DFT results

PBE run on ordered Sn0.5Ge0.5O2(110) (space group I4_1md, tetragonal), 4.7 Å slab finished: surface energy = 0.8 J/m2
vdW-DF2 run on GeIrPtSi(100) (space group Pmn2_1, orthorhombic), 5.4 Å slab (remark: doubtful: it includes the strain energy of another functional's geometry) finished: surface energy = 1.2 J/m2